transition-state theory on HSE06-D3(BJ)//r²SCAN+rVV10 predicts that the etch step (*Si)2(*SiH)GeF + HF(g) → (*Si)2GeF2 + *SiH2 (HF breaking the Ge-Si dimer bond) on Si0.5Ge0.5(100)-(2×1), with one H on each dimer atom (at a site where one Ge atom starts bonded to F at 1.76, Si at 2.40, Si at 2.41, Si at 2.45 Å, 1.22 nm² cell) (remark: r2SCAN+rVV10 missed its lab check on barriers; one random arrangement of the alloy) has a log10 of the rate per vacant site in s⁻¹ for barrier crossing from the gas phase, 1 Torr and 25 °C of -16.8, a log10 of the rate per vacant site in s⁻¹ for barrier crossing from the gas phase, 1 Torr and 250 °C of -8.2, a log10 of the rate per vacant site in s⁻¹ for barrier crossing from the gas phase, 1 Torr and 600 °C of -3.6, a log10 k (k in s⁻¹) at 25 °C, starting from the adsorbed state of -13.2, a log10 k (k in s⁻¹) at 250 °C, starting from the adsorbed state of -2.1 and a log10 k (k in s⁻¹) at 600 °C, starting from the adsorbed state of 3.8.
DD-PBE0 predicts that one Cl atom replacing one O atom in amorphous In-Ga-Zn oxide (In:Ga:Zn atomic ratio 4:2:3) (In–O bond distances of 2.10, 2.11 and 2.18 Å at this oxygen site before the defect is introduced) (remark: a learned potential made the glass; not checked against measurements; one site in one model; may include the glass's own relaxation; includes a lasting rearrangement of the glass) has a transition level (+1/−1) below E<sub>c</sub> of -0.99 eV.
r²SCAN-D4//PBE0-D3(BJ) predicts that the gas-phase reaction Rh2Cl6 → 2 RhCl3 (remark: not checked against measurements; a ground state's spin is unsure) has a Δ<sub>diss</sub>H(298 K) of 176.7 kJ mol⁻¹.
ωB97M-V//ωB97X-D3(BJ) predicts that gaseous [CuI]2 (name: copper monoiodide dimer) has an I 5p character of the orbital vacated on vertical ionization of 61 %, a Cu 3d character of the orbital vacated on vertical ionization of 36 % and an RMS radius of the orbital vacated by vertical ionization of 2.3 Å.
DFT-PBEsol gives a (111) rs-MgO/rs-BeO SL (repeated bilayers of 2 and 1 cation planes, free of stress, P1 symmetry, pseudocubic axes a, b, c from shortest to longest) (remark: the same calculation in PBEsol on the r2SCAN+rVV10 structure missed its lab check; the rock-salt cell is probably only metastable; the rock-salt cell is far from its ideal form; functionals give different space groups) an ε<sub>∞</sub> along a of 3.13, a relative permittivity at optical frequencies for E ∥ b of 3.15 and a high-frequency relative permittivity parallel to the c axis of 3.14.
DD-RSH-CAM predicts that a substitutional chromium impurity at the gallium site (Cr<sub>Ga</sub>) in GaAs (remark: spin-orbit coupling matters here, and is left out; may be too deep; less sure for a partly filled d or f shell; this method missed its lab check) has an acceptor level (0/−1) above E<sub>v</sub> of 0.48 eV and an acceptor level (0/−1) below E<sub>c</sub> of 1.09 eV. When GaAs (F-43m) is measured, the defect level above the valence band is 0.79 eV (for Cr, deep acceptor) and the defect level below the conduction band is 0.76 eV (for Cr, deep acceptor, Ga site).
DFT (r2SCAN) gives GaN (space group P6<sub>3</sub>mc) (wurtzite-type, sheared along [2-1-10] on (0001) with the remaining stresses relaxed to zero) a change in volume when sheared to 1.4% strain of 0.0 %, a change in volume when sheared to 3.5% strain of 0.0 %, a change in volume when sheared to 7% strain of -0.1 %, a change in volume when sheared to 10.5% strain of -0.2 %, a change in volume when sheared to 14% strain of -0.4 % and a change in volume when sheared to 17.5% strain of -0.7 %.
harmonic transition-state theory on RPBE//rev-vdW-DF2 predicts that the reaction PFO* → PO* + F* on Ru(0001) has a log₁₀ of the forward rate constant k<sub>f</sub> (s⁻¹) at 200 °C of 5.2, a log₁₀ of the forward rate constant k<sub>f</sub> (s⁻¹) at 300 °C of 6.7, a log₁₀ of the forward rate constant k<sub>f</sub> (s⁻¹) at 400 °C of 7.7 and a log10 of the backward rate constant in site⁻¹ s⁻¹ at 300 °C and unit coverages of 7.1.
hybrid DFT (HSE06) gives a substitutional yttrium impurity at the hafnium site (Y<sub>Hf</sub>) in ordered Hf<sub>0.5</sub>Zr<sub>0.5</sub>O<sub>2</sub> (space group Pc) (net magnetization 2 μB (q = +1), 1 μB (q = 0), metastable geometry for q = 0) (remark: the same atoms are lower as another defect; the host itself traps this carrier about as well) a donor level (+1/0) above E<sub>v</sub> of 0.54 eV and a donor level (+1/0) below E<sub>c</sub> of 5.08 eV.
RPBE//rev-vdW-DF2 predicts that the reaction Mo(PhMe)2(g) + 6 CH3CH2OH(g) → Mo(s) + 6 CH3CHO(g) + 7 C2H4(g) (remark: this method missed its lab check, putting depositions too far uphill) has an E<sub>elec</sub>(products) − E<sub>elec</sub>(reactants) of 4.41 eV, a free energy change of the reaction at 200 °C, 1 bar of each gas of -1.57 eV, a free energy change of the reaction at 300 °C, 1 bar of each gas of -2.63 eV and a free energy change of the reaction at 400 °C, 1 bar of each gas of -3.69 eV.
ωB97M-V/SMD//B3LYP-D4 predicts that the aqueous oxidation of the In-P bond of In(OH)2(H2O)-PH2 (a cluster model of InP) by H2O2 (3 further explicit waters, etchant at 1 mol/L, multistep oxidation) (remark: this method missed its lab check; includes the metal's uptake of water; the metal may hold too few waters) has an electronic energy of the fourth transition state relative to the separated reactants (In-O forms) of -379.1 kJ/mol, an electronic energy of the fourth intermediate relative to the separated reactants (with the bond whole and a new group other than water on the metal after the oxidant has split) of -395.2 kJ/mol, an electronic energy of the fifth transition state relative to the separated reactants (2 H transfers) of -356.8 kJ/mol, an electronic energy of the fifth intermediate relative to the separated reactants (with the bond whole and a new group other than water on the metal after the oxidant has split) of -364.0 kJ/mol, an electronic energy of the sixth transition state relative to the separated reactants (In-P breaks) of -342.9 kJ/mol and an E<sub>elec</sub>(PC) rel. to isolated reactants of -409.5 kJ mol⁻¹.
HSE06-D3(BJ)//r²SCAN+rVV10 with a CCSD(T) cluster correction gives the reaction Si-H* + MoCl5 → Si-Cl* + MoHCl4 (ligand's swap with surface hydrogen) on H-passivated Si(100)-(2×1), each dimer atom bonded to one H (periodic surface cell, 1.18 nm²) (remark: not checked against measurements) a surface reaction barrier from the adsorbed reactant, E<sub>act</sub> of 0.79 eV, an E<sub>TS</sub> relative to separated reactants of -0.17 eV, an activation energy of the reverse reaction starting from the adsorbed products of 0.77 eV and an E<sub>a</sub>,overall incl. desorption (largest energy increase from any state to a later one) of 0.79 eV.
DD-RSH-CAM predicts that Si on Se's site in zinc-blende ZnSe (space group F-43m) has a transition level (+2/0) above E<sub>v</sub> of 0.85 eV, a transition level (+2/0) below E<sub>c</sub> of 2.23 eV, an acceptor level (0/−1) above E<sub>v</sub> of 1.69 eV, an acceptor level (0/−1) below E<sub>c</sub> of 1.39 eV, a double acceptor level (−1/−2) above E<sub>v</sub> of 2.35 eV and a double acceptor level (−1/−2) below E<sub>c</sub> of 0.73 eV.
r²SCAN+SOC + Boltzmann transport with a constant mean free path predicts that Rh<sub>3</sub>InPbS<sub>2</sub> (space group R-3m) (at the r2SCAN equilibrium geometry) (remark: the same calculation in r2SCAN missed its lab check; a component's sign depends on the scattering that is assumed; so anisotropic that a polycrystal's value can lie far from the mean) has a low-field Hall coefficient R<sub>0</sub> for H ∥ a at T = 295 K of 14.9 ×10⁻¹⁰ m³/C, a low-field ordinary Hall coefficient R<sub>H</sub> at 295 K for B ∥ c of -20.8 ×10⁻¹⁰ m³/C and an orientationally averaged weak-field ordinary Hall coefficient at 295 K of 2.98 ×10⁻¹⁰ m³/C.
r²SCAN-D4//ωB97X-D3(BJ) gives cleavage of the PHBr–Br bond in gas-phase PHBr<sub>2</sub> (remark: not checked against measurements) a dissociation energy at 0 K of 2.66 eV.
rev-vdW-DF2 gives CCCCC adsorbed on Ir(211) a smallest bond length between C of the adsorbate and Ir of the surface of 1.99 Å and a maximum C-C bond length within the adsorbate of 1.36 Å.
PBE0-D3(BJ)//ωB97X-D3(BJ) predicts that ion-pair production in the gas phase (e + Mo(C₂H₄)(CO)₅ → C₂H₄⁺ + Mo(CO)₅⁻ + e) (remark: not checked against measurements) has a thermochemical reaction threshold ΔE(0 K) of 9.40 eV.
transition-state theory on r²SCAN+rVV10 gives SiH2I2 adsorbed on a full inhibitor layer of aniline (bound by aniline → C6H6N* + ½ H2; 4.5 per nm²), less one molecule per cell, on pristine (100) surface of TiN (simulation cell cross-section 1.78 nm²) (remark: not checked against measurements; with estimated vibrations) an Arrhenius activation energy E<sub>a</sub>,des for desorption of the intact molecule, T = 400 °C of 0.66 eV, a log10 of the attempt frequency for molecular desorption in s⁻¹ at 400 °C of 16.7, a base-10 logarithm of the rate constant for desorption of the intact molecule in s⁻¹ at 250 °C of 10.3, a base-10 logarithm of the rate constant for desorption of the intact molecule in s⁻¹ at 400 °C of 11.8 and a base-10 logarithm of the rate constant for desorption of the intact molecule in s⁻¹ at 550 °C of 12.7.
LAK on r²SCAN geometries predicts that a Zn atom (bonded to 4 O; 3.27 Å from the defect) at interstitial H (charge -1; as H on metal; nearest metals Zn at 1.5 Å, Zn at 1.9 Å, Zn at 2.3 Å, In at 2.7 Å and Zn at 3.3 Å) in In-Ga-Zn oxide (amorphous, 2:1:2 metal atomic ratio) (remark: such values missed their lab check; a learned potential made the glass; usually not the lowest form at this charge; includes a lasting rearrangement of the glass) has a zinc-67 quadrupolar coupling C_Q of 17.5 MHz.
DFT (r2SCAN) predicts that an O atom (bonded to 4 In; 3.70 Å from the defect) at interstitial H (charge +1; as a hydroxyl; nearest metals Ga at 2.7 Å, In at 2.8 Å, In at 2.8 Å, In at 2.8 Å and Zn at 2.9 Å) in In-Ga-Zn oxide (amorphous, 3:1:2 metal atomic ratio) (remark: such values missed their lab check; a learned potential made the glass; includes a lasting rearrangement of the glass) has a C_Q (e²qQ/h) of ¹⁷O of -3.28 MHz and an EFG asymmetry parameter η of 0.35.
HSE06//r²SCAN+rVV10 gives the reaction HCl(g) → HCl(surface, split or whole) on initially bare MgO(100), after adsorbing 2.8 HCl per nm² (1.41 nm² cell) (remark: not checked against measurements; a rebuilt layer, which a real surface needn't reach) an average reaction energy from zero to this coverage of -1.26 eV and a coverage-averaged reaction energy, 0.7 nm⁻² → this coverage of -1.28 eV.
r²SCAN+rVV10//rev-vdW-DF2 predicts that the formation of MoO<sub>2</sub>(HBr)NBr* from MoO<sub>2</sub>(NH)Br<sub>2</sub>* on the Mo/N-terminated (001) surface of β-Mo<sub>2</sub>N (remark: this method puts whole depositions too far uphill) has a reaction energy with each species adsorbed separately of 1.44 eV.
r²SCAN on PBEsol geometries gives W solute substituting for Al at the edge dislocation with Burgers vector 1/2⟨110⟩ in Al (space group Fm-3m) (Burgers vector b = 1/2⟨110⟩, ξ = ⟨112⟩, glide on (111), linear defect density of 1 per 9.8 Å) (remark: this method missed its lab check; only the best place tried, as it's hardly bound or is repelled) a dislocation binding energy E<sub>b</sub> (E<sub>b</sub> > 0 means attraction) of -0.07 eV.
DFT (r2SCAN) predicts that an O atom (neighbours Ga at 1.89 Å (which has 3 O), In at 2.15 Å (6 O), Zn at 2.16 Å (5 O), In at 2.30 Å (6 O); 3.28 Å from the defect) at an O vacancy (charge +1; the missing O was bonded to 1 Ga and 2 Zn; nearest metals Ga at 1.8 Å, Zn at 2.1 Å, Zn at 2.1 Å, Zn at 3.2 Å and Zn at 3.5 Å) in a-InGaZnO<sub>4</sub> obtained at a quenching rate of 3 K ps⁻¹ (remark: a learned potential made the glass; this form is never the stable one in HSE06) has a N<sub>s</sub>↑ − N<sub>s</sub>↓ in the atom's PAW sphere of 0.004 electrons and a p-orbital spin population in the atom's PAW sphere of 0.046 electrons.
ωB97X-D3(BJ) gives gaseous RuCl2(NH2)⁺ (triplet, cation of: amidodichlororuthenium) a Hirshfeld charge q(Ru) of 0.77 e, a charge on each chlorine atom by Hirshfeld partitioning of 0.01 e, a Hirshfeld charge of the amido ligand of 0.21 e, a Ru Hirshfeld spin population of 1.69, a Hirshfeld N<sub>α</sub> − N<sub>β</sub> for each Cl atom of 0.20 and a Hirshfeld spin on NH2 of -0.10.
B2GP-PLYP-D3(BJ)//ωB97X-D3(BJ) predicts that gaseous SiH2F(NsBu2) (name: (di-sec-butylamino)fluorosilane) (remark: not checked against measurements) has an IE_v of 8.44 eV and an adiabatic ionization potential of 7.94 eV.
r²SCAN+rVV10 predicts that wurtzite AlN with Sr on 12.5% of the cation sites and Ti on 12.5% of the cation sites (stress-free, one quasi-random Al36Sr6Ti6N48 cell) (remark: this method missed its lab check) has an ε<sub>∞</sub> perpendicular to c of 5.12 and an ε<sub>zz</sub>^∞ (z ∥ c) of 5.33.
PBE0-D3(BJ)/SMD//B3LYP-D4 gives the aqueous cleavage of the Si-Si bond of Si(SiH3)(OH)F-SiH3 (a cluster model of silicon) by water (3 further explicit waters, in pure water, associative path) (remark: this method missed its lab check; the change with temperature is unreliable) a log₁₀(k<sub>TST</sub>/s⁻¹) per bond (pure H₂O, 80 °C) of -0.2 and a log₁₀(k<sub>TST</sub>/s⁻¹) per bond (pure H₂O, 160 °C) of 0.7.
RPBE gives a missing iridium atom (v<sub>Ir</sub>) in IrAl (space group Pm-3m) (remark: the same calculation in r2SCAN missed its lab check on diffusion in compounds) an E<sub>m</sub> of 4.20 eV.
rev-vdW-DF2 predicts that the reaction Rh(acac)(cod)* → Rh(cyclo[CH2CH2CHCHCH2CHCHCH])(acac)* + H* on Rh(111) precovered with 0.6 acac per nm² (1.57 nm² cell, acac: acetylacetonate, cod: 1,5-cyclooctadiene) (remark: this method missed its lab check on clean surfaces' barriers) has an energy barrier for the surface reaction from the adsorbed initial state of 0.70 eV, a saddle-point energy with respect to the gaseous reactant of -1.96 eV and a ΔE<sub>a</sub>,app (covered − clean), with gas-phase reference states of -0.01 eV.
r²SCAN+rVV10 gives the reaction HfCp(NMe2)3 → C11H22HfN3* + H* (by C-H scission; HfCp(NMe2)3 = (cyclopentadienyl)tris(dimethylamido)hafnium) at a full inhibitor layer of CF3COOH (bound by CF3COOH → C2O2F3* + ½ H2; 6.1 per nm²), less one molecule per cell, on Cu (111), bare (simulation cell cross-section 1.48 nm²) (remark: an unconfirmed saddle; the inhibitors move aside, over an unknown barrier) a d(C–H) of the reacting pair at the TS of 1.66 Å, a d(H–Cu) of the reacting pair at the TS of 2.93 Å and a d(C–Cu) of the reacting pair at the TS of 3.76 Å.
ωB97M-V//r²SCAN+rVV10 gives the ligand transfer F* + Hacac → acac* + HF, which hands acac to a top Zr atom (originally bonded to 6 F) on β-ZrF4(100) (1.54 nm² cell) (remark: r2SCAN+rVV10 missed its lab check on barriers) a forward activation barrier starting from the adsorbed reactant of 0.70 eV, a transition state energy with respect to the separated reactants of -1.29 eV, an E<sub>a</sub>,rev (from the adsorbed products) of 0.28 eV and an E<sub>a</sub>,overall (largest rise from any state to a later one, incl. desorption) of 0.89 eV.